Computed values

Q: What does transition-state theory on HSE06-D3(BJ)//r²SCAN+rVV10 give for tetrakis(dimethylamido)hafnium adsorbed on chlorinated monoclinic HfO2(-111) slab with a terminal Cl density of 2.3 nm⁻² and a bridging Cl density of 6.9 nm⁻² (10 Pa gas pressure, 1.31 nm² cell) (remark: not checked against measurements; includes the strain of a crowded layer)?
A: The log10(equilibrium coverage) of the molecularly adsorbed species at 250 °C, as a fraction of sites and with reactions neglected is -7.4.